First-principles data

CCSD(T)//ωB97X-D3(BJ) predicts that the appearance of H⁺ from gaseous RhH(CO)₂ under electron impact (co-products: Rh(CO)₂ + 2 e⁻) (remark: not checked against measurements) has a 0 K thermochemical limit for the reaction of 16.59 eV.